Calculated properties

Calculations on dicarbonyl(cyclopentadienyl)cobalt adsorbed on a full inhibitor layer of acetic acid (bound by AcOH → C2H3O2* + ½ H2; 6.7 per nm²), less one molecule per cell, on clean Cu(111) (1.48 nm² cell) with r2SCAN+rVV10 yield a d_min(H_molecule–O_inhibitor) of 2.40 Å, a Co height of the precursor above the pristine layer's top heavy atom of 2.1 Å and a total Bader charge of the adsorbed molecule of 0.00 e.